Crystal	Space group	System	Method	Computed photon energy of the first bright exciton (counted from G0W0's gap) [eV]
rhombohedral (H3O)2Sr(SO4)2	#148	gap: G0W0	the Bethe-Salpeter equation (on r2SCAN's bands, from G0W0's gap)	8.56
normal spinel Mg2TiO4	-	gap: G0W0	the Bethe-Salpeter equation (on r2SCAN's bands, from G0W0's gap)	5.61
cristobalite-type BPO4	#82	gap: G0W0	the Bethe-Salpeter equation (on r2SCAN's bands, from G0W0's gap)	10.82